{"compound": "amorphous InGaZnO4 (cooled at 3 K/ps)", "system": "O atom (bonded to 1 In, 2 Ga and 1 Zn; to 1 In, 1 Ga and 1 Zn without the defect; 3.43 Å from the defect) at an O vacancy (charge +2; the missing O was bonded to 3 In; nearest metals In at 2.2 Å, In at 2.3 Å, In at 2.4 Å, Zn at 2.8 Å and Ga at 3.4 Å)", "method": "LAK on r2SCAN geometries", "remark": "such values missed their lab check; a learned potential made the glass; includes a lasting rearrangement of the glass", "quadrupole coupling C_Q of ¹⁷O [MHz]": 2.96}